With DFT-r2SCAN, we obtain for oxygen vacancy with incorporated fluorine near the interface between amorphous HfO<sub>2</sub> and the amorphous SiO<sub>2</sub> beneath it (2.0 Å into the amorphous HfO2 from interface 1) (remark: one site in one model; not checked against measurements) a F dissociation energy to interstitial F 4.7 Å into a-HfO<sub>2</sub>, E<sub>F</sub> at the CBM of a-HfO<sub>2</sub> of -1.53 eV.
Calculations on the band of the Al-O stretch of OH bonded to two Al (the higher in wavenumber of 2 such; one mode per cell) at the reacting site after the step O-SiMe3* + TiCl4 → O-TiCl3* + SiMe3Cl (earlier: SiMe3(NMe2) binds at O-H and loses NMe2 as HNMe2) on hydroxylated α-Al2O3(0001), with 15.3 bridging OH per nm² (1.4 nm² cell) with r2SCAN+rVV10 (remark: the product may have lower forms; less sure, as it couples to atoms that were held) yield a participation of the named motion in the band of 73 %.
Calculations on adsorbed cyclo[C(CH<sub>3</sub>)(SiH<sub>2</sub>)CHCHCHCH] → adsorbed methylcyclopentadienyl + adsorbed SiH<sub>2</sub> on ZrSi<sub>2</sub>(021), Si-terminated, axes c < a < b with r2SCAN+rVV10//rev-vdW-DF2 (remark: not checked against measurements) yield a Δ<sub>r</sub>E for separately adsorbed species of -0.46 eV.
Calculations on gaseous AlH3(PMe3) (name: trihydrido(trimethylphosphine)aluminium) with binary-encounter-Bethe (BEB) theory on G0W0 levels//ωB97X-D3(BJ) (remark: not checked against measurements) yield a ⟨σ<sub>ion</sub> v⟩ for Maxwellian electrons at kT_e = 2 eV of 5.8e-16 m³/s, a ⟨σ<sub>ion</sub> v⟩ for Maxwellian electrons at kT_e = 3 eV of 4.5e-15 m³/s, a ⟨σ<sub>ion</sub> v⟩ for Maxwellian electrons at kT_e = 5 eV of 2.8e-14 m³/s and a ⟨σ<sub>ion</sub> v⟩ for Maxwellian electrons at kT_e = 10 eV of 1.4e-13 m³/s.
With TASK on r2SCAN+rVV10 geometries, we obtain for a shorted capacitor of polar (Pca21) ZrO2 (001) between W(110) electrodes (8 cation planes thick, bcc W strained to fit the film, abrupt single-domain model, polarization counted from cubic fluorite, with 1 O removed for each outermost cation at its top interface, polarized toward the top interface) (remark: not checked against measurements) a Δ(E<sub>CBM</sub> − E<sub>F</sub>) at the top interface relative to the stoichiometric termination of -1.67 eV.
Calculations on a near-interface interstitial O atom in the Al<sub>2</sub>O<sub>3</sub>-on-GaN(0001) stack (3.8 Å into the amorphous Al2O3 from interface 1, the Ga face, (0001), of GaN against Al2O3, bonded to 2 Al + 1 Ga at charge 0, bonded to 2 Al + 1 Ga at charge -2, Fermi level at the VBM of GaN, against O2 molecules) with DFT-HSE06 (remark: one site in one model; includes a wider rearrangement of the stack; the defect moves or rebonds away from this site; not checked against measurements) yield an E^f (q = -2) of 2.53 eV.
With DFT-r2SCAN, we obtain for the S-O pair (S<sub>N</sub>–O<sub>N</sub>) in zinc-blende BN (charge 0) (remark: such values missed their lab check, which had only other elements) a B 1s initial-state CLS (binding-energy scale, perfect-crystal reference) of one atom at a distance of 5.0 Å from the defect centre of -0.65 eV.
With HSE06 (relaxed in HSE06), we obtain for an interstitial O<sub>2</sub> molecule in 2:1:2 amorphous In-Ga-Zn oxide (ratio In:Ga:Zn) (mean over sites beside voids) (remark: a learned potential made the glass; not checked against measurements, and a related check on crystals missed) an effective correlation energy U of 0.12 eV.
With r2SCAN+rVV10, we obtain for antipolar orthorhombic (Pbca) ZrO2 (clamped to the polar phase's (101) plane at +1% biaxial strain, in its own lowest orientation) (remark: not checked against measurements) an energy referenced to the polar Pca21 film of -9.9 meV per formula unit.
With HISS + one-dimensional multiphonon theory with HSE06 coupling, we obtain for an Au substitutional on Al in wurtzite AlN in No. 186 (net spin 3 μB at charge +1 and 2 μB at charge 0) (remark: other routes probably dominate; depends on where the coupling is taken; such values missed their lab check badly, and real capture can be far faster) a hole capture cross section by direct multiphonon emission at 300 K for the defect in charge state 0 of 5.8e-20 cm².
Calculations on HCO* dissociation to CO* + H* on the RuAl(110) surface exposing both Al and Ru with r2SCAN+rVV10//rev-vdW-DF2 (remark: not checked against measurements; the slab's lower magnetic state isn't used) yield a Δ<sub>r</sub>E for separately adsorbed species of -0.91 eV.
Calculations on SiH2(NHtBu)2 adsorbed on bare hexagonal La2O3(0001) (coverage 0.83 per nm², intact) with r2SCAN+rVV10 yield a Bader charge on the adsorbate (net, positive for electron loss) of 0.10 e and an adsorbate-induced shift of the vacuum level of -0.15 eV.
Calculations on C on Ge's site next to N on Ge's site in diamond-cubic Ge in Fd-3m (net spin 1 μB at charge 0 and 0 μB at charge -1) with DD-r2SCAN (remark: from an extrapolated curve; such barriers missed their lab check, and real ones can be far lower) yield a classical barrier for hole capture at charge state -1 (configuration-coordinate diagram) of 0.12 eV.
Calculations on a free-standing (112) film of 8 cation layers cut from tetragonal (P42/nmc) HfO2 (indexed on a 3.6 × 3.6 × 5.2 Å cell, with 4 H2O taken up on each face per 36 Å² cell) with LDA on r2SCAN+rVV10 geometries (remark: the same calculation in r2SCAN+rVV10 missed its lab check; it may have no barrier to the lower form; only metastable) yield a γ<sub>surf</sub> (mean of both faces, relative to the crystal and free H2O at 0 K) of -1.14 J m⁻².
Calculations on an O atom (bonded to 3 In and 1 Zn; 3.47 Å from the defect) at two interstitial H from a split H2 (charge 0; as one H on metal and a hydroxyl; the metals nearest to either H are In at 1.8 Å, Zn at 2.3 Å, Zn at 2.4 Å, In at 2.8 Å and In at 2.8 Å) in a-In-Zn-O (cation ratio In:Zn = 5:1) with DFT-r2SCAN (remark: not checked against measurements; a learned potential made the glass; with the core hole its sign may differ) yield an initial-state O 1s core-level binding energy shift relative to the O average in the defect-free film of 0.46 eV and a ΔE<sub>B</sub>(O 1s, initial state) with respect to the same site in the defect-free cell of 0.10 eV.
With rev-vdW-DF2, we obtain for an ordered monolayer of the carboxylic acid C8H8O2 (R-COOH → RCOO* + ½ H2, R = benzyl) on bare Rh(111) (3.22 molecules per nm², 1 per cell) (remark: this kind of calculation missed its lab check; such tilts were far too large) a chain tilt angle from the surface normal of 74 °.
With optB88-vdW//rev-vdW-DF2, we obtain for the reaction NiCp(NO)(g) → Ni(s) + 5/2 C2H2(g) + NO(g) (remark: this method missed its lab check, putting depositions too far uphill) a reaction energy from total electronic energies of 6.05 eV, a free energy of reaction, ΔG<sub>r</sub>, at 200 °C and a partial pressure of 1 bar for each gas of 3.78 eV, a free energy of reaction, ΔG<sub>r</sub>, at 300 °C and a partial pressure of 1 bar for each gas of 3.36 eV and a free energy of reaction, ΔG<sub>r</sub>, at 400 °C and a partial pressure of 1 bar for each gas of 2.94 eV.
With RPBE//r2SCAN+rVV10, we obtain for the reaction O-Al(iBu)2* → O-AlH(iBu)* + Me2C=CH2 (β-hydride elimination; following O-H* + Al(iBu)3 → O-Al(iBu)2* + isobutane; the grafted Al is bonded to one O and one OH of the surface) on α-cristobalite SiO2(101) with 4.9 single silanols per nm² (1.63 nm² cell) (remark: not checked against measurements) an energy of the separated products relative to the initial state of 1.17 eV, a ΔE<sub>r</sub> (to separated products, best site found) of 0.56 eV, a reaction energy with the products still adsorbed of 1.04 eV and a desorption energy of the gas-phase product of 0.13 eV.
Calculations on an O atom (bonded to 3 Ga; to 1 In and 2 Ga without the defect; 3.91 Å from the defect) at an O vacancy holding one H (charge -1; as H on metal; the missing O was bonded to 3 In and 1 Ga; nearest metals Ga at 1.8 Å, In at 2.2 Å, In at 2.4 Å, In at 2.7 Å and Ga at 2.8 Å) in a-In-Ga-O (cation ratio In:Ga = 1:2) with LAK on r2SCAN geometries (remark: such values missed their lab check; a learned potential made the glass; metals trap two of the electrons, and in HSE06 such forms are almost never as stable as charge +1; includes a lasting rearrangement of the glass) yield a nuclear quadrupole coupling constant C_Q of ¹⁷O of 5.31 MHz.
Calculations on Ti(N(CH3)2)2Cl2 adsorbed on Al-terminated γ-TiAl(110) precovered with 19.0 Ti per nm² (1.37 nm² cell) with rev-vdW-DF2 (remark: the surface itself rearranges; the layer rearranges into a lower form than its reference; an adsorbed state may be short-lived; it may split as it lands) yield a shortest Ti(adsorbate)–Ti(surface) bond length of 2.72 Å, a shortest C–Ti bond length between adsorbate and surface of 2.43 Å, a shortest H–Ti bond length between adsorbate and surface of 2.10 Å, a shortest N–Ti bond length between adsorbate and surface of 2.15 Å, a shortest Cl–Ti bond length between adsorbate and surface of 2.44 Å and a length of the Ti–N bond in the adsorbed state of 2.41 Å.
Calculations on the gas-phase dissociative ionization e⁻ + YCl2(NEt2) → YCl(NEt2) + Cl⁺ + 2 e⁻ with PBE0-D3(BJ)//ωB97X-D3(BJ) (remark: not checked against measurements) yield a 0 K thermochemical threshold energy of 18.27 eV.
Calculations on Ge–Si bond oxidation in GeF<sub>3</sub>-SiH<sub>3</sub> (SiGe model cluster) by aqueous HO<sub>2</sub>⁻ (3 further explicit waters, etchant at 1 mol/L, an alternative to the lowest path found, multistep oxidation) with ωB97M-V/C-PCM//B3LYP-D4 (remark: this method missed its lab check; rough, as a constrained structure stands in for a saddle; ωB97M-V's barriers for Ge and SiGe are far above those from measured etch rates) yield a ΔG‡ at 25 °C (maximum rise in G from the reactants or any prior minimum) of 158.6 kJ mol⁻¹.
With r2SCAN+rVV10 on rev-vdW-DF2 geometries, we obtain for an ordered monolayer of the phosphonic acid C10H6F17O3P (R-PO(OH)2 → RPO3H* + ½ H2, R = 1H,1H,2H,2H-perfluorodecyl) on bare Al(111) (remark: not checked against measurements; a thicker slab binds a little more weakly; a small difference, which magnifies errors) a differential reaction energy per molecule from 2.42 to 2.90 molecules/nm² (negative = favorable) of -3.3 eV and a differential reaction energy per molecule from 2.90 to 3.63 molecules/nm² (negative = favorable) of -3.4 eV.
With DFT-r2SCAN, we obtain for Co_Pt at the (111) CTB in Pt in No. 225 (remark: this method missed its lab check; an electronic state is unsure) a change in fault energy per 1% of sites, estimated for a dilute random solid solution of 1.2 mJ/m².
With r2SCAN+rVV10, we obtain for a shorted capacitor of wurtzite Zn0.67Mg0.33O (0001) between Al-ended RuAl(001) electrodes (8 cation planes thick, ordered alloy with zigzag chains of the rarer cation, CsCl-type RuAl strained to fit the film, abrupt single-domain model, at the interface that the polarization points toward) (remark: not checked against measurements; the electrode is strained by up to 5.9%; the film reconstructed here) an areal number density of film Mg to electrode Al contacts of 4.9 per nm², a minimum distance between Mg in the film and Al in the electrode of 2.98 Å and an average length of interfacial contacts between Mg atoms of the film and Al atoms of the electrode of 3.06 Å.
Calculations on the reaction Hf(OCH3)2* + F* + CH3OH(g) → Hf(OCH3)3* + HF(g) at a top Hf atom (originally bonded to 6 F) on HfF<sub>4</sub>(-111) surface (1.78 nm² cell) with ωB97M-V//r2SCAN+rVV10 (remark: not checked against measurements; a state may be metastable) yield a reaction energy for uptake of the ligand of 0.27 eV.
Calculations on [CoBr(H<sub>2</sub>O)<sub>5</sub>]2+ (solvent: water) (octahedral, singlet) with B3LYP-D4/C-PCM with no outer waters (remark: a species may have a lower form) yield an O–H bond length for the most positively charged H of 0.976 Å, a ZPVE of 344.3 kJ mol⁻¹ and a ligancy of Co of 6.
Calculations on adsorbed SiCH₃ reacting with adsorbed H to give adsorbed CH₄ and adsorbed Si on Si-terminated HfSi(210) (axes b < c < a) with rev-vdW-DF2 (remark: not checked against measurements) yield a Δ<sub>r</sub>E for separately adsorbed species of -0.37 eV.
Calculations on an adsorbate layer of CH<sub>3</sub>C on NiAl(100) with Al termination (1.0 nm² cell) with optB88-vdW//rev-vdW-DF2 (remark: not checked against measurements) yield an average formation energy per adsorbate with respect to CH<sub>4</sub> and H<sub>2</sub> gases, 1.0 adsorbates/nm² of 1.30 eV, an average formation energy per adsorbate with respect to CH<sub>4</sub> and H<sub>2</sub> gases, 2.0 adsorbates/nm² of 1.33 eV, an average formation energy per adsorbate with respect to CH<sub>4</sub> and H<sub>2</sub> gases, 3.0 adsorbates/nm² of 1.48 eV, an average formation energy per adsorbate with respect to CH<sub>4</sub> and H<sub>2</sub> gases, 4.0 adsorbates/nm² of 1.67 eV, an average formation energy per adsorbate with respect to CH<sub>4</sub> and H<sub>2</sub> gases, 5.0 adsorbates/nm² of 1.75 eV and an average formation energy per adsorbate with respect to CH<sub>4</sub> and H<sub>2</sub> gases, 6.0 adsorbates/nm² of 1.83 eV.
Calculations on HfO<sub>2</sub> in the tetragonal P42/nmc structure with Y replacing 3.12% of the cations and F replacing 1.56% of the anions (stress-free, one quasi-random Hf31YO63F cell) with r2SCAN+rVV10 yield a density (ρ) of 10.400 g/cm³ and an effective polar phonon frequency ω<sub>eff</sub> of 110 cm⁻¹.
Calculations on defect complex of N_O and H near the interface of amorphous HfO<sub>2</sub> on amorphous In<sub>3</sub>GaZn<sub>2</sub>O<sub>8</sub> (0.5 Å into the amorphous In3GaZn2O8 from interface 1) with DFT-HSE06 (remark: one site in one model; includes a wider rearrangement of the stack; the passivant doesn't stay bonded at the defect; not checked against measurements) yield an energy required to remove the H atom to a free neutral atom at fixed defect charge +5 of 2.75 eV, an energy required to remove the H atom to a free neutral atom at fixed defect charge +3 of 3.04 eV, an energy required to remove the H atom to a free neutral atom at fixed defect charge +2 of 3.44 eV, an energy gain on capture of a free H atom (positive if bound), Fermi level at the a-In<sub>3</sub>GaZn<sub>2</sub>O<sub>8</sub> valence band maximum of 4.57 eV and a H binding energy with E<sub>F</sub> at midgap of a-In<sub>3</sub>GaZn<sub>2</sub>O<sub>8</sub> (free-atom reference, positive = bound) of 3.44 eV.
Calculations on a Ga atom (bonded to 5 O at 1.89 to 2.07 Å) in amorphous oxide with a metal composition of In:Ga:Zn = 3:1:1 (defect-free, quenched sample 7) with LAK on r2SCAN geometries (remark: such values missed their lab check; a learned potential made the glass) yield a nuclear quadrupole coupling constant C_Q of ⁷¹Ga of -15.0 MHz.